At the a mean-field microkinetic model on r2SCAN+rVV10//rev-vdW-DF2 (worse than guessing on published processes) level, thermal ALD of Ru on Ru(0001) from Ru(CH2CHCHCH2)(CO)3, then N2O (doses: 10 Pa for 2 s then 100 Pa for 10 s, with 5 s purges) (remark: this model missed its lab check; the precursor already loosens a ligand as it lands; the model has no sink for the precursor's carbon, so any that stays limits growth; no sign that the precursor is stable) shows an ALD window upper limit (scan range 50–400 °C) of 400 °C.
According to rev-vdW-DF2//r2SCAN+rVV10, the reaction Zn(OiPr)* + iPrOH(g) → Zn(OiPr)2* + H* (on O) at a top Zn atom (originally bonded to 3 O) on bare wurtzite ZnO(10-10) (1.34 nm² cell) (remark: not checked against measurements) has an energy change on ligand uptake of -1.41 eV.
At the r2SCAN level, F on O's site in amorphous In-Ga-Zn oxide (In:Ga:Zn = 1:3:2) (charge -1, as a fluoride ion, with two electrons trapped near it, with F bonded to Ga at 2.00 Å, Zn at 2.19 Å, Zn at 2.20 Å, Zn at 2.37 Å) (remark: a learned potential made the glass) shows a highest local vibrational mode frequency of the defect (harmonic, frozen host) of 348 cm-1 and a q_Bader of that F of -0.81 e.
At the r2SCAN+rVV10 level, Ni/1H-MoS2 free-standing monolayer with one S2 double vacancy, both S atoms of a column removed (one Ni atom) (at its landing site) (remark: this method missed its lab check) shows a d_⊥ from the sheet mid-plane of 1.78 Å.
According to LDA, Sc-doped polar orthorhombic HfO2 (Pca2₁) with Sc on 6.25% of cation sites and charge-compensating vacancies on 1.56% of O sites (biaxially strained (0%) (111) film, one Hf30Sc2O63 special quasi-random supercell, monodomain state, direction 1 the long axis and direction 3 the polar axis, with P measured from fluorite) (remark: not checked against measurements) has a C11 of 415 GPa, a C22 of 406 GPa, a C33 of 404 GPa, a C23 of 140 GPa, a C13 of 134 GPa and a C12 of 169 GPa.
At the r2SCAN with HSE06 band edges level, an iridium-for-hafnium substitution in baddeleyite-type HfO2 (remark: spin-orbit coupling matters here, and is left out; less sure for a partly filled d or f shell; the host's gap may be too narrow) shows a trap level E_t − E_v (+2/+1) of 1.02 eV, a trap depth E_c − E_t (+2/+1) of 4.66 eV, a trap level E_t − E_v (+1/0) of 1.70 eV, a trap depth E_c − E_t (+1/0) of 3.98 eV, a trap level E_t − E_v (0/−1) of 2.60 eV and a trap depth E_c − E_t (0/−1) of 3.09 eV.
At the r2SCAN-D4//ωB97X-D3(BJ) level, electron-attachment-induced fragmentation of gaseous Te(NH2) into NH2⁻ and a neutral tellurium atom (remark: not checked against measurements) shows a thermochemical threshold at 0 K of 1.64 eV.
At the scalar-relativistic CCSD(T) level, the Pd + Ag system (two neutral atoms in free space) (lowest-energy electronic solution found, vs. two non-interacting atoms) (remark: not checked against measurements; less sure, as one determinant describes the pair poorly) shows an interaction energy at a separation of 1.4 Å of 40.85 eV, an interaction energy at a separation of 2.2 Å of -0.214 eV and an interaction energy at a separation of 2.4 Å of -0.822 eV.
At the r2SCAN level, a magnesium-for-silicon substitution complexed with a carbon-for-silicon substitution in beta-N4Si3 (space group P6_3/m, No. 176) (in the q = -2 charge state) shows a net Bader charge of one silicon atom located 3.8 Å from the centre of the defect of 3.08 e and a net Bader charge of one silicon atom located 4.2 Å from the centre of the defect of 3.07 e.
At the RPA+rSE@PBEsol//r2SCAN+rVV10 level, InMe3 adsorbed on bare Si(100), with buckled dimers (p(2×2)) (non-dissociative adsorption, θ = 0.85 nm⁻²) (remark: not checked against measurements; at best metastable, as a reacted form is lower in r2SCAN+rVV10) shows a ΔE_ads (negative means binding) of -0.68 eV.
At the r2SCAN+rVV10 level, the reaction C (adatom) + Si (top layer) → C (top layer) + Si (adatom) (an adatom's exchange into the top layer) on clean Si(001)-2×1 (2.36 nm² cell) (remark: not checked against measurements) shows a Δ_rE of -0.43 eV.
At the rev-vdW-DF2 level, Ni(CH2CHCH)Cp adsorbed on Al/Ni-terminated NiAl(110) shows a Bader net charge Q_ads of -1.11 e, a work-function difference between the surface with and without the adsorbate, one adsorbate per 0.94 nm² of -1.00 eV and a highest adsorbate normal-mode frequency (harmonic approximation) of 3147 cm-1.
According to HSE06 on r2SCAN geometries, a Ga atom (bonded to 5 O; 3.42 Å from the defect) at interstitial H (charge -1; as H on metal; nearest metals Ga at 1.5 Å, In at 2.3 Å, In at 2.5 Å, In at 3.3 Å and Ga at 3.4 Å) in amorphous InGaO_x (In/Ga = 3/1) (remark: such values missed their lab check; a learned potential made the glass; usually not the lowest form at this charge; includes a lasting rearrangement of the glass) has a ⁷¹Ga quadrupolar coupling constant C_Q of 15.5 MHz.
At the HSE06-D3//r2SCAN+rVV10 level, HF adsorbed on hydroxylated monoclinic ZrO2(-111), with 2.3 terminal OH, 2.3 bridging OH and 2.3 H2O per nm² (coverage 0.75 per nm², intact) (remark: not checked against measurements; at best metastable, as a reacted form is lower in r2SCAN+rVV10) shows a ΔE_ads (negative means binding) of -0.80 eV.
According to HSE06 ΔSCF on r2SCAN geometries, a phosphorus-for-silicon substitution complexed with a fluorine-for-oxygen substitution in alpha-quartz O2Si (space group P3_221, No. 154) (charge -2, atom: Si with 3 O at 1.67 to 1.72 Å, 1 F at 1.71 Å and 1 P at 2.44 Å, 1.2 Å from the defect) (remark: such values missed their lab check; the frozen core may make Si's shifts 10 to 20% too large) has a Si 2p core-level binding energy shift from the defect-free crystal of -2.66 eV.
At the rev-vdW-DF2//r2SCAN+rVV10 level, the reaction W(CO)6 → W(CO)5* + CO* (dissociative adsorption) on Cu(111) surface, no adsorbates or surface termination groups (0.88 nm² surface cell) (remark: r2SCAN+rVV10 missed its lab check on barriers; a barrierless path may exist) shows a ΔE‡ (from the adsorbed state) of 0.03 eV, a saddle-point energy relative to the separated reactants of 0.12 eV, a reverse activation energy of 1.28 eV and an effective energy barrier (largest climb from any state to any later state on the path) of 0.12 eV.
At the PBE0-D3(BJ)/SMD//B3LYP-D4 level, the aqueous cleavage of the B-O bond of B(OH)2-OSi(OH)3 (a cluster model of borosilicate glass) by H2O2 (keeping its O-O bond) (3 further explicit waters, etchant at 1 mol/L, associative path) (remark: this method missed its lab check) shows a Gibbs free energy of association of the separated reactants into the reactant complex at 25 °C of 12.5 kJ/mol, a free-energy difference at 25 °C (first intermediate, an adduct, minus separated reactants) of 41.5 kJ/mol, a ΔG(separated reactants → TS2) at 25 °C (H transfer) of 53.2 kJ/mol, a Gibbs free energy change from the separated reactants to the second intermediate, an adduct, at 25 °C of 54.9 kJ/mol, a Gibbs free energy change from the isolated reactants to transition state 3 (boron–oxygen bond scission) at 25 °C of 56.9 kJ/mol and a Gibbs energy ΔG of the post-reactive complex relative to the reactants at infinite separation (25 °C) of 21.3 kJ/mol.
According to r2SCAN-D4//PBE0-D3(BJ), the gas-phase reaction NHCHCHNH → NHCHCN + H2 (remark: not checked against measurements) has a molar reaction enthalpy at 298 K of 78.8 kJ/mol.
At the r2SCAN level, a Zn atom (neighbours O at 1.90, 1.94 and 2.07 Å; nearest metal Zn at 2.76 Å; 1.7 Å from the defect) at an O vacancy (charge +1; the missing O was bonded to 1 In and 3 Zn; nearest metals Zn at 1.7 Å, Zn at 1.7 Å, Zn at 1.9 Å, In at 2.4 Å and Ga at 3.6 Å) in amorphous oxide with a metal composition of In:Ga:Zn = 1:1:4 (remark: a learned potential made the glass; this form is never the stable one in HSE06) shows an atomic s spin population ρ_s in the PAW sphere of 0.013 electrons, a l = 1 projected spin population in the atom's PAW augmentation sphere of 0.027 electrons and a d-orbital spin population in the atom's PAW sphere of 0.023 electrons.
According to r2SCAN+rVV10, initially bare Al(110), after adsorbing 8.9 F per nm² (0.90 nm² cell) (remark: a rebuilt layer, which a real surface needn't reach) has a pre-modification mean Bader charge, lifted surface Al bonded to 5 added F of -0.07 e and an average Bader charge after modification on lifted surface Al bonded to 5 added F of 2.63 e.
At the PBE0-D3(BJ)//ωB97X-D3(BJ) level, the gas-phase abstraction pathway from GaF3 + H to GaF2 + HF shows a ΔH of reaction at 298 K of -57.0 kJ/mol.
According to r2SCAN, an O atom (bonded to 1 In, 1 Ga and 2 Zn at 1.90 to 2.30 Å) in amorphous InGaZnO4 (cooled at 3 K/ps) (defect-free, quenched sample 3) (remark: such values missed their lab check; a learned potential made the glass) has an electric quadrupole coupling constant C_Q of the O-17 nucleus of -3.20 MHz and a quadrupolar asymmetry of 0.72.
At the r2SCAN level, an In atom (bonded to 6 O; 3.67 Å from the defect) at interstitial H (charge -1; as H on metal; nearest metals Zn at 1.6 Å, In at 2.1 Å, In at 2.9 Å, In at 3.0 Å and In at 3.1 Å) in amorphous In-Ga-Zn oxide (In:Ga:Zn = 4:2:3) (remark: such values missed their lab check, which had only other elements; a learned potential made the glass; usually not the lowest form at this charge) shows a nuclear quadrupole interaction constant C_Q(¹¹⁵In) of -174 MHz and a quadrupolar asymmetry of 0.21.
According to r2SCAN with half a core hole, an O atom (neighbours Ga at 1.82 Å (which has 4 O), Zn at 2.01 Å (4 O), In at 2.08 Å (4 O); 2.77 Å from the defect) at an O vacancy (charge +2; the missing O was bonded to 1 Ga and 3 Zn; nearest metals Ga at 2.1 Å, Zn at 2.2 Å, Zn at 2.3 Å, Zn at 2.7 Å and Zn at 3.2 Å) in amorphous In-Ga-Zn oxide (In:Ga:Zn = 2:1:2) (remark: such values missed their lab check; a learned potential made the glass; includes a lasting rearrangement of the glass) has an oxygen K-edge absorption threshold shift ΔE relative to the same atom in the absence of the defect of -0.24 eV and a centre-of-gravity shift of the O K-edge absorption spectrum with respect to the same atom in the defect-free cell of 0.08 eV.
At the r2SCAN+rVV10//rev-vdW-DF2 level, CH3CH2CHC on Al-terminated θ-CuAl2(001) (remark: the same calculation in rev-vdW-DF2 missed its lab check) shows a formation energy with CH4(g) and H2(g) as reference states of 3.68 eV.
According to r2SCAN, a tantalum-for-aluminum substitution in rhombohedral AlF3 has a closest tantalum–fluorine distance, charge state +1 of 1.95 Å, a Ta displacement from the ideal lattice site, charge state +1 of 0.01 Å, a closest tantalum–fluorine distance, charge state 0 of 2.04 Å, a Ta displacement from the ideal lattice site, charge state 0 of 0.00 Å, a closest tantalum–fluorine distance, charge state -1 of 1.92 Å and a Ta displacement from the ideal lattice site, charge state -1 of 0.58 Å.
At the optB88-vdW//rev-vdW-DF2 level, cyclo[CH2CH2CH2CHCHCH]* → chd* + H* on Ni(111) (chd: 1,3-cyclohexadiene) (remark: the same calculation in rev-vdW-DF2 missed its lab check) shows a forward barrier E_a,fwd, referenced to the adsorbed reactant of 0.66 eV.
At the HSE06 on r2SCAN geometries level, an O atom (bonded to 1 In, 1 Ga and 1 Zn; 3.83 Å from the defect) at an O vacancy holding one H (charge -1; as H on metal; the missing O was bonded to 3 In and 1 Zn; nearest metals Zn at 1.7 Å, In at 2.1 Å, In at 2.4 Å, In at 2.5 Å and In at 3.5 Å) in amorphous In-Ga-Zn oxide (In:Ga:Zn = 3:1:2) (remark: such values missed their lab check; a learned potential made the glass; it may ionize in a larger cell; metals trap two of the electrons, and in HSE06 such forms are almost never as stable as charge +1; the sign means little, as η is near 1) shows an electric quadrupole coupling constant C_Q of the O-17 nucleus of 5.17 MHz.
At the ωB97M-V//ωB97X-D3(BJ) level, gaseous RhHCl4 (remark: the singlet is spin-contaminated, so the true gap may be twice this; a species has a lower, rearranged form) shows a singlet–triplet gap (E_S − E_T) of 5.3 kJ/mol.
At the CCSD(T)//ωB97X-D3(BJ) level, the process VI3(g) + e⁻ → VI2(g) + I⁺(g) + 2e⁻ (remark: not checked against measurements; some of this molecule's thresholds have a large triples correction; includes a large, rough spin-orbit shift) shows a thermochemical threshold at 0 K of 12.37 eV.
According to r2SCAN with a full core hole, an O atom (neighbours Zn at 2.02 Å (which has 4 O), Zn at 2.04 Å (4 O), Zn at 2.05 Å (4 O), In at 2.20 Å (5 O); 2.07 Å from the defect) at an O vacancy (charge +2; the missing O was bonded to 1 In and 3 Zn; nearest metals Zn at 1.9 Å, In at 2.6 Å, Zn at 2.7 Å, Zn at 2.7 Å and Zn at 3.1 Å) in amorphous In-Zn oxide (In:Zn = 1:3) (remark: such values missed their lab check; a learned potential made the glass) has an oxygen K-edge absorption threshold shift ΔE relative to the same atom in the absence of the defect of 0.52 eV and a centre-of-gravity shift of the O K-edge absorption spectrum with respect to the same atom in the defect-free cell of -0.39 eV.
At the transition-state theory with Eckart tunneling on ωB97M-V//ωB97X-D3(BJ) level, the gas-phase protolysis MoO2I2 + HCOOH → MoO2(HCOO)I + HI (remark: this method missed its lab check on rates) shows a log10 rate constant (cm3 molecule-1 s-1, 100 °C, high-P limit) of -21.6, a log10 rate constant (cm3 molecule-1 s-1, 200 °C, high-P limit) of -20.1, a log10 rate constant (cm3 molecule-1 s-1, 300 °C, high-P limit) of -19.1 and a log10 rate constant (cm3 molecule-1 s-1, 400 °C, high-P limit) of -18.4.